Simulation summary

## Al₃PSbAs (space group Pmm2), 2/2 SL
PBEsol results
hole mass (harmonic mean over directions): 0.468 m_e

## ScGaAlBP₄ (space group P1), 2/2 SL
r2SCAN results
hole mass (harmonic mean over directions): 0.768 m_e

## Cs₂CdPbBr₆ (space group P4/mmm), 1/1 SL
r2SCAN results
hole mass (harmonic mean over directions): 0.231 m_e

## PbFCl-type BaFBr
PBEsol results
hole mass (harmonic mean over directions): 1.052 m_e